Computed values

Within Meep, on r2SCAN with the gap of HSE06, RbMg4Bi3 [P4/mmm] is found to have an extinction ratio of the wire-grid polariser at a wavelength of 193 nm of 7.4 dB and a 193 nm transmittance as a wire-grid polarizer of 25 %.
Within Meep, on r2SCAN, Ga3Mn2 [I4/mmm] is found to have an extinction ratio of the wire-grid polariser at a wavelength of 193 nm of 15.8 dB and a 193 nm transmittance as a wire-grid polarizer of 32 %.
Within Meep, on r2SCAN+rVV10, Sn3Mg2Li3 [Immm] is found to have an extinction ratio of the wire-grid polariser at a wavelength of 193 nm of 3.3 dB and a 193 nm transmittance as a wire-grid polarizer of 27 %.
Within Meep, on r2SCAN with the gap of G0W0 from r2SCAN, Ti2Ca3O7 [Cmcm] (gap: G0W0, wavelength: 193, period: 100, width: 30, height: 150) is found to have an extinction ratio of the wire-grid polariser at a wavelength of 193 nm of 37.2 dB and a 193 nm transmittance as a wire-grid polarizer of 24 %.
calcite-type FeBO3 [R-3c] was studied in Meep, on r2SCAN with the gap of HSE06, where its extinction ratio of the wire-grid polariser at a wavelength of 193 nm equals 9.9 dB and its 193 nm transmittance as a wire-grid polarizer equals 37 %.
Ba3IrN3 [P63/m] was studied in Meep, on r2SCAN, where its extinction ratio of the wire-grid polariser at a wavelength of 193 nm equals 27.9 dB and its 193 nm transmittance as a wire-grid polarizer equals 29 %.
GaZn2Mn [P4/mmm] was studied in Meep, on r2SCAN, where its extinction ratio of the wire-grid polariser at a wavelength of 193 nm equals 13.4 dB and its 193 nm transmittance as a wire-grid polarizer equals 33 %.
WGd6O12 [R-3] was studied in Meep, on r2SCAN with the gap of HSE06, where its extinction ratio of the wire-grid polariser at a wavelength of 193 nm equals 20.7 dB and its 193 nm transmittance as a wire-grid polarizer equals 36 %.
In4Ca3O9 [Cmm2] (gap: HSE06, wavelength: 193, period: 100, width: 30, height: 150) was studied in Meep, on r2SCAN with the gap of HSE06, where its extinction ratio of the wire-grid polariser at a wavelength of 193 nm equals 12.1 dB and its 193 nm transmittance as a wire-grid polarizer equals 49 %.
RuZnO4 [P2/c] (gap: HSE06, wavelength: 193, period: 100, width: 30, height: 100) was studied in Meep, on r2SCAN with the gap of HSE06, where its extinction ratio of the wire-grid polariser at a wavelength of 193 nm equals 25.2 dB and its 193 nm transmittance as a wire-grid polarizer equals 42 %.
Tl2Te3O7 [P-1] was studied in Meep, on r2SCAN with the gap of HSE06, where its extinction ratio of the wire-grid polariser at a wavelength of 193 nm equals 35.8 dB and its 193 nm transmittance as a wire-grid polarizer equals 27 %.
D019 InNi3 (gap: HSE06, wavelength: 193, period: 100, width: 30, height: 150) was studied in Meep, on r2SCAN, where its extinction ratio of the wire-grid polariser at a wavelength of 193 nm equals 16.2 dB and its 193 nm transmittance as a wire-grid polarizer equals 27 %.
Within Meep, on r2SCAN+rVV10, LiSbTe2 [R-3m] (gap: own, wavelength: 193, period: 100, width: 30, height: 150) is found to have an extinction ratio of the wire-grid polariser at a wavelength of 193 nm of 8.8 dB and a 193 nm transmittance as a wire-grid polarizer of 22 %.
Within Meep, on r2SCAN, Ir3Pu4Li [Im-3m] is found to have an extinction ratio of the wire-grid polariser at a wavelength of 193 nm of 17.4 dB and a 193 nm transmittance as a wire-grid polarizer of 30 %.
rhombohedral Bi2Te3 [R-3m] was studied in Meep, on r2SCAN+rVV10 with the gap of HSE06, where its extinction ratio of the wire-grid polariser at a wavelength of 193 nm equals 7.0 dB and its 193 nm transmittance as a wire-grid polarizer equals 22 %.
NiFe3N [Pm-3m] was studied in Meep, on r2SCAN, where its extinction ratio of the wire-grid polariser at a wavelength of 193 nm equals 21.9 dB and its 193 nm transmittance as a wire-grid polarizer equals 28 %.
Within Meep, on r2SCAN+rVV10 with the gap of HSE06, rhombohedral diantimony tritelluride [R-3m] is found to have an extinction ratio of the wire-grid polariser at a wavelength of 193 nm of 11.0 dB and a 193 nm transmittance as a wire-grid polarizer of 24 %.
SnGa3Ba [I4mm] was studied in Meep, on r2SCAN+rVV10, where its extinction ratio of the wire-grid polariser at a wavelength of 193 nm equals 7.7 dB and its 193 nm transmittance as a wire-grid polarizer equals 27 %.
Within Meep, on r2SCAN, ordered HgSe0.5S0.5 [P-4m2] is found to have an extinction ratio of the wire-grid polariser at a wavelength of 193 nm of 26.8 dB and a 193 nm transmittance as a wire-grid polarizer of 29 %.
Within Meep, on r2SCAN with the gap of HSE06, NaI3O8 [P-4] (gap: HSE06, wavelength: 193, period: 100, width: 30, height: 220) is found to have an extinction ratio of the wire-grid polariser at a wavelength of 193 nm of 55.4 dB and a 193 nm transmittance as a wire-grid polarizer of 15 %.
Within Meep, on r2SCAN+rVV10, NiBiTe [P213] is found to have an extinction ratio of the wire-grid polariser at a wavelength of 193 nm of 14.7 dB and a 193 nm transmittance as a wire-grid polarizer of 27 %.
GeSb4S7 [P-3m1] was studied in Meep, on r2SCAN with the gap of HSE06, where its extinction ratio of the wire-grid polariser at a wavelength of 193 nm equals 12.8 dB and its 193 nm transmittance as a wire-grid polarizer equals 26 %.
Within Meep, on r2SCAN+rVV10, scandium sesquitelluride [C2/m] (gap: own, wavelength: 193, period: 100, width: 30, height: 150) is found to have an extinction ratio of the wire-grid polariser at a wavelength of 193 nm of 19.8 dB and a 193 nm transmittance as a wire-grid polarizer of 27 %.
K4BeAs2 [R-3m] (gap: HSE06, wavelength: 193, period: 100, width: 30, height: 150) was studied in Meep, on r2SCAN+rVV10 with the gap of HSE06, where its extinction ratio of the wire-grid polariser at a wavelength of 193 nm equals 10.3 dB and its 193 nm transmittance as a wire-grid polarizer equals 23 %.